| Compound | Space group | Theory | Bulk modulus [GPa] |
|---|---|---|---|
| SrCaYBiO6 | P-1 | DFT-r2SCAN | 132 |
| Sc4OsCl4 | C2/c | DFT-r2SCAN | 54 |
| Ni3InGa2 | P6/mmm | DFT-r2SCAN | 137 |
| Y3Pd2Au3 | P4/mmm | r2SCAN+rVV10 | 110 |